First-principles data

* BiSbSSe2 (Cm): r²SCAN+D3(BJ) average distance from Se to its 3 nearest neighbors 2.854 Å